crystal, symmetry, method, remark, energy relative to the F222 order [meV/atom]
TiNiAl4, I212121, HSE12, doubtful: it includes the strain energy of another functional's geometry, -67.76